Computed values

According to HSE06 with spin–orbit coupling, free carriers (electrons) in karrooite (MgTi2O5) in Cmcm has a Seebeck coefficient at 900 K (doping 1e+18 per cm³) of -766 μV/K, a Seebeck coefficient at 900 K (doping 1e+19 per cm³) of -568 μV/K, a Seebeck coefficient at 900 K (doping 1e+20 per cm³) of -369 μV/K and a Seebeck coefficient at 900 K (doping 1e+21 per cm³) of -173 μV/K.
At the r2SCAN with spin–orbit coupling level, hole-type charge carriers in monoclinic B3 Ba1 Li1 S6 in Cc shows a Seebeck coefficient at 900 K (doping 1e+18 per cm³) of 757 μV/K, a Seebeck coefficient at 900 K (doping 1e+19 per cm³) of 558 μV/K, a Seebeck coefficient at 900 K (doping 1e+20 per cm³) of 360 μV/K and a Seebeck coefficient at 900 K (doping 1e+21 per cm³) of 160 μV/K.
According to HSE06 with spin–orbit coupling, hole-type charge carriers in tetragonal O6 Rh2 W1 in P4_2/mnm has a Seebeck coefficient at 900 K (doping 1e+18 per cm³) of 620 μV/K, a Seebeck coefficient at 900 K (doping 1e+19 per cm³) of 622 μV/K, a Seebeck coefficient at 900 K (doping 1e+20 per cm³) of 426 μV/K and a Seebeck coefficient at 900 K (doping 1e+21 per cm³) of 228 μV/K.
According to r2SCAN with spin–orbit coupling, hole-type charge carriers in LiNbO3-type PbZnO3 (remark: The undoped crystal's own electrons and holes change the coefficient by 10 μV/K or more up to 10¹⁹ per cm³ at 300 K, up to 10²⁰ at 600 K and up to 10²¹ at 900 K, and the second set's often at heavier doping and lower temperature too. Those values, of which some even have their sign reversed, hang on the gap, and on giving electrons and holes the same relaxation time. r2SCAN usually makes a gap too narrow. HSE06 gives these bands a gap of 1.19 eV) has a Seebeck coefficient at 900 K (doping 1e+18 per cm³) of -119 μV/K, a Seebeck coefficient at 900 K (doping 1e+19 per cm³) of -114 μV/K, a Seebeck coefficient at 900 K (doping 1e+20 per cm³) of 19 μV/K and a Seebeck coefficient at 900 K (doping 1e+21 per cm³) of 241 μV/K.
At the r2SCAN with spin–orbit coupling level, hole-type charge carriers in tetragonal Ca1 O2 in I4/mmm shows a Seebeck coefficient at 900 K (doping 1e+18 per cm³) of 861 μV/K, a Seebeck coefficient at 900 K (doping 1e+19 per cm³) of 663 μV/K, a Seebeck coefficient at 900 K (doping 1e+20 per cm³) of 465 μV/K and a Seebeck coefficient at 900 K (doping 1e+21 per cm³) of 269 μV/K.
At the HSE06 with spin–orbit coupling level, holes in SrB2S4 in P21/c shows a Seebeck coefficient at 900 K (doping 1e+18 per cm³) of 731 μV/K, a Seebeck coefficient at 900 K (doping 1e+19 per cm³) of 532 μV/K, a Seebeck coefficient at 900 K (doping 1e+20 per cm³) of 334 μV/K and a Seebeck coefficient at 900 K (doping 1e+21 per cm³) of 132 μV/K.
According to r2SCAN with spin–orbit coupling, electrons in SrNb2O4 in Pbcm has a Seebeck coefficient at 900 K (doping 1e+18 per cm³) of -724 μV/K, a Seebeck coefficient at 900 K (doping 1e+19 per cm³) of -530 μV/K, a Seebeck coefficient at 900 K (doping 1e+20 per cm³) of -331 μV/K and a Seebeck coefficient at 900 K (doping 1e+21 per cm³) of -135 μV/K.
At the HSE06 with spin–orbit coupling level, hole-type charge carriers in monoclinic B2 Ca3 S6 in C2/c shows a Seebeck coefficient at 900 K (doping 1e+18 per cm³) of 728 μV/K, a Seebeck coefficient at 900 K (doping 1e+19 per cm³) of 530 μV/K, a Seebeck coefficient at 900 K (doping 1e+20 per cm³) of 331 μV/K and a Seebeck coefficient at 900 K (doping 1e+21 per cm³) of 134 μV/K.
According to HSE06 with spin–orbit coupling, hole-type charge carriers in gamma-PdCl2 has a Seebeck coefficient at 900 K (doping 1e+18 per cm³) of 743 μV/K, a Seebeck coefficient at 900 K (doping 1e+19 per cm³) of 545 μV/K, a Seebeck coefficient at 900 K (doping 1e+20 per cm³) of 351 μV/K and a Seebeck coefficient at 900 K (doping 1e+21 per cm³) of 181 μV/K.
At the r2SCAN with spin–orbit coupling level, hole-type charge carriers in triclinic Ge2 O5 Sr1 in P-1 shows a Seebeck coefficient at 900 K (doping 1e+18 per cm³) of 806 μV/K, a Seebeck coefficient at 900 K (doping 1e+19 per cm³) of 608 μV/K, a Seebeck coefficient at 900 K (doping 1e+20 per cm³) of 409 μV/K and a Seebeck coefficient at 900 K (doping 1e+21 per cm³) of 209 μV/K.
According to r2SCAN with spin–orbit coupling, hole-type charge carriers in rhombohedral Al1 P1 S1 Zn1 in R3m has a Seebeck coefficient at 900 K (doping 1e+18 per cm³) of 698 μV/K, a Seebeck coefficient at 900 K (doping 1e+19 per cm³) of 500 μV/K, a Seebeck coefficient at 900 K (doping 1e+20 per cm³) of 305 μV/K and a Seebeck coefficient at 900 K (doping 1e+21 per cm³) of 137 μV/K.
At the HSE06 with spin–orbit coupling level, hole-type charge carriers in monoclinic Ag3 O8 P2 Sc1 in C2/m (remark: The holes are so heavy that they may hop rather than move in bands, which the calculation assumes) shows a Seebeck coefficient at 900 K (doping 1e+18 per cm³) of 814 μV/K, a Seebeck coefficient at 900 K (doping 1e+19 per cm³) of 615 μV/K, a Seebeck coefficient at 900 K (doping 1e+20 per cm³) of 416 μV/K and a Seebeck coefficient at 900 K (doping 1e+21 per cm³) of 212 μV/K.
According to r2SCAN with spin–orbit coupling, hole-type charge carriers in orthorhombic Ba3 Ge1 O1 in Pnma (remark: The undoped crystal's own electrons and holes change the coefficient by 10 μV/K or more up to 10¹⁹ per cm³ at 600 K and up to 10²⁰ at 900 K, and the second set's often at heavier doping and lower temperature too. Those values hang on the gap, and on giving electrons and holes the same relaxation time. r2SCAN usually makes a gap too narrow. HSE06 gives these bands a gap of 0.57 eV) has a Seebeck coefficient at 900 K (doping 1e+18 per cm³) of 14 μV/K, a Seebeck coefficient at 900 K (doping 1e+19 per cm³) of 179 μV/K, a Seebeck coefficient at 900 K (doping 1e+20 per cm³) of 314 μV/K and a Seebeck coefficient at 900 K (doping 1e+21 per cm³) of 142 μV/K.
At the r2SCAN with spin–orbit coupling level, hole-type charge carriers in triclinic Cd(CH4N2S)2(SCN)2 in P-1 (remark: The holes are so heavy that they may hop rather than move in bands, which the calculation assumes) shows a Seebeck coefficient at 900 K (doping 1e+18 per cm³) of 874 μV/K, a Seebeck coefficient at 900 K (doping 1e+19 per cm³) of 676 μV/K, a Seebeck coefficient at 900 K (doping 1e+20 per cm³) of 477 μV/K and a Seebeck coefficient at 900 K (doping 1e+21 per cm³) of 279 μV/K.
According to r2SCAN with spin–orbit coupling, free carriers (electrons) in chloromagnesite (MgCl2) has a Seebeck coefficient at 900 K (doping 1e+18 per cm³) of -515 μV/K, a Seebeck coefficient at 900 K (doping 1e+19 per cm³) of -319 μV/K and a Seebeck coefficient at 900 K (doping 1e+20 per cm³) of -141 μV/K.
At the HSE06 with spin–orbit coupling level, electrons in Ba3CaPdO6 in R-3c (remark: The electrons are so heavy that they may hop rather than move in bands, which the calculation assumes) shows a Seebeck coefficient at 900 K (doping 1e+18 per cm³) of -834 μV/K, a Seebeck coefficient at 900 K (doping 1e+19 per cm³) of -635 μV/K, a Seebeck coefficient at 900 K (doping 1e+20 per cm³) of -436 μV/K and a Seebeck coefficient at 900 K (doping 1e+21 per cm³) of -236 μV/K.
According to r2SCAN with spin–orbit coupling, hole-type charge carriers in half-Heusler HoPtSb (remark: The undoped crystal's own electrons and holes change the coefficient by 10 μV/K or more up to 10¹⁹ per cm³ at 600 K and up to 10¹⁹ at 900 K, and the second set's often at heavier doping and lower temperature too. Those values hang on the gap, and on giving electrons and holes the same relaxation time. In the DFT code and without spin-orbit coupling, HSE06 gives these bands a gap of 0.74 eV) has a Seebeck coefficient at 900 K (doping 1e+18 per cm³) of 41 μV/K, a Seebeck coefficient at 900 K (doping 1e+19 per cm³) of 174 μV/K and a Seebeck coefficient at 900 K (doping 1e+20 per cm³) of 152 μV/K.
According to HSE06 with spin–orbit coupling, free carriers (electrons) in monoclinic K1 N1 O2 in Cm (remark: The electrons are so heavy that they may hop rather than move in bands, which the calculation assumes) has a Seebeck coefficient at 900 K (doping 1e+18 per cm³) of -859 μV/K, a Seebeck coefficient at 900 K (doping 1e+19 per cm³) of -660 μV/K, a Seebeck coefficient at 900 K (doping 1e+20 per cm³) of -462 μV/K and a Seebeck coefficient at 900 K (doping 1e+21 per cm³) of -262 μV/K.
At the HSE06 with spin–orbit coupling level, hole-type charge carriers in tetragonal F6 Li2 Sn1 in P4_2/mnm shows a Seebeck coefficient at 900 K (doping 1e+18 per cm³) of 813 μV/K, a Seebeck coefficient at 900 K (doping 1e+19 per cm³) of 615 μV/K, a Seebeck coefficient at 900 K (doping 1e+20 per cm³) of 418 μV/K and a Seebeck coefficient at 900 K (doping 1e+21 per cm³) of 228 μV/K.
At the HSE06 with spin–orbit coupling level, free carriers (electrons) in monoclinic La1 Mg1 Na1 O6 Te1 in P2_1/m shows a Seebeck coefficient at 900 K (doping 1e+18 per cm³) of -547 μV/K, a Seebeck coefficient at 900 K (doping 1e+19 per cm³) of -350 μV/K and a Seebeck coefficient at 900 K (doping 1e+20 per cm³) of -166 μV/K.
At the r2SCAN with spin–orbit coupling level, holes in PbS2 in I4/mcm (remark: The undoped crystal's own electrons and holes change the coefficient by 10 μV/K or more up to 10¹⁸ per cm³ at 300 K, up to 10¹⁹ at 600 K and up to 10¹⁹ at 900 K, and the second set's often at heavier doping and lower temperature too. Those values, of which some even have their sign reversed, hang on the gap, and on giving electrons and holes the same relaxation time. r2SCAN usually makes a gap too narrow. HSE06 gives these bands a gap of 0.25 eV) shows a Seebeck coefficient at 900 K (doping 1e+18 per cm³) of -38 μV/K, a Seebeck coefficient at 900 K (doping 1e+19 per cm³) of 13 μV/K and a Seebeck coefficient at 900 K (doping 1e+20 per cm³) of 128 μV/K.
According to r2SCAN with spin–orbit coupling, hole-type charge carriers in orthorhombic Hf1 Pd1 Si1 in Pnma (remark: The undoped crystal's own electrons and holes change the coefficient by 10 μV/K or more up to 10²⁰ per cm³ at 300 K, up to 10²¹ at 600 K and up to 10²¹ at 900 K, and the second set's often at heavier doping and lower temperature too. Those values, of which some even have their sign reversed, hang on the overlap, and on giving electrons and holes the same relaxation time. HSE06 gives these bands no gap) has a Seebeck coefficient at 900 K (doping 1e+18 per cm³) of -13 μV/K, a Seebeck coefficient at 900 K (doping 1e+19 per cm³) of -12 μV/K, a Seebeck coefficient at 900 K (doping 1e+20 per cm³) of -1 μV/K and a Seebeck coefficient at 900 K (doping 1e+21 per cm³) of 61 μV/K.
According to r2SCAN with spin–orbit coupling, free carriers (electrons) in trigonal F6 Ge1 Zn2 in P-31m has a Seebeck coefficient at 900 K (doping 1e+18 per cm³) of -585 μV/K, a Seebeck coefficient at 900 K (doping 1e+19 per cm³) of -388 μV/K, a Seebeck coefficient at 900 K (doping 1e+20 per cm³) of -200 μV/K and a Seebeck coefficient at 900 K (doping 1e+21 per cm³) of -78 μV/K.
At the r2SCAN with spin–orbit coupling level, hole-type charge carriers in monoclinic Ag1 Ga1 O1 S1 in P2_1/c (remark: The undoped crystal's own electrons and holes change the coefficient by 10 μV/K or more up to 10¹⁸ per cm³ at 900 K, and the second set's often at heavier doping and lower temperature too. Those values hang on the gap, and on giving electrons and holes the same relaxation time. r2SCAN usually makes a gap too narrow. HSE06 gives these bands a gap of 1.91 eV) shows a Seebeck coefficient at 900 K (doping 1e+18 per cm³) of 764 μV/K, a Seebeck coefficient at 900 K (doping 1e+19 per cm³) of 612 μV/K, a Seebeck coefficient at 900 K (doping 1e+20 per cm³) of 414 μV/K and a Seebeck coefficient at 900 K (doping 1e+21 per cm³) of 215 μV/K.